formula; case; method; remark; final-state energy with products adsorbed, relative to reactants at infinite separation [eV]
pristine W(110); "reaction C2H5O* + H2O → EtOH + OH* at a full inhibitor layer of ethanol (bound by EtOH → C2H5O* + ½ H2; 6.7 per nm²), surface cell area 1.48 nm²"; rev-vdW-DF2//r²SCAN+rVV10; "r2SCAN+rVV10 missed its lab check on layers' densities and losses; the gaseous product is hardly bound there"; -0.40